Fe3LaBa2O9 (P-3m1), neutral Ba vacancy, 45-atom cell, from the pure elements by DFT-HSE06 (remark: doubtful: it includes the strain energy of another functional's geometry) → formation enthalpy 8.8 eV